crystal; system; theory; remark; result
Pt at the Σ19 symmetric tilt grain boundary of bcc Mo with boundary plane (116) and tilt axis [1-10]; solute coverage of one atom per 0.61 nm²; RPBE; only its sign in r2SCAN was checked against measurements; Rice-Wang ΔW_sep per solute, no solute migration to a better surface site after cleavage (< 0 embrittling) -0.28 eV
Si-doped InAlP2 (P-4m2, 1.4×10²¹ cm⁻³, 12.5% of In sites substituted); neutral dopants arranged periodically in an ordered alloy, fixed undoped r2SCAN cell, without spin-orbit interaction; TASK on r2SCAN geometries; "the same calculation in HSE06 missed its lab check; the band is ill-defined at some k-points; the Fermi level is uncertain; the sampled k-points may miss some valleys"; Fermi level position above the VBM 2.726 eV
cleavage of the Si–O bond in the Al silicate model cluster SiF3-OAl(OH)2(H2O) by aqueous OH⁻; 3 extra explicit H2O, [etchant] = 1 M, associative pathway; ωB97M-V/C-PCM//B3LYP-D4; "this method missed its lab check; rough, as its top isn't a saddle; the metal has fewer neighbors than in many solids, so may react far more easily than its film; the metal may hold too few waters; forms with a further bridge, which can be much lower, were left out"; "ΔG‡ at 25 °C (maximum rise in G from the reactants or any prior minimum) 31.9 kJ mol⁻¹; lg(k/s⁻¹) per bond from Eyring theory at 25 °C and c(etchant) = 1 mol/L 7.2"
amorphous In-Ga-Zn oxide (In:Ga:Zn = 3:1:1); "O atom (bonded to 3 In; 2.84 Å from the defect) at an O vacancy with one H 2.9 Å away (charge -1; as H on metal; the missing O was bonded to 2 In, 1 Ga and 1 Zn; the metals nearest to the vacant site are In at 1.4 Å, Ga at 1.7 Å, In at 2.5 Å, Zn at 2.5 Å and In at 3.6 Å)"; r²SCAN; "such values missed their lab check; a learned potential made the glass; metals trap two of the electrons, and in HSE06 such forms are almost never as stable as charge +1"; "¹⁷O quadrupole coupling C_Q (eQV_zz/h) 5.34 MHz; electric field gradient asymmetry parameter 0.66"